{"formula": "Ga1 P1", "case": "V_Ga-V_P, charge +2, spin 1, about Cs symmetry, nucleus: P with 4 Ga at 2.36 to 2.38 Å, 6.61 Å from the atom with the most spin, mean of 2 alike", "xc": "PBEsol on HSE06 geometries", "remark": "the isotropic part lacks core polarization; in a test radical the isotropic part was over 25% off the all-electron value", "isotropic ³¹P hyperfine coupling constant [MHz]": 11.0, "b(³¹P) (A∥ = a + 2b) [MHz]": 8.48}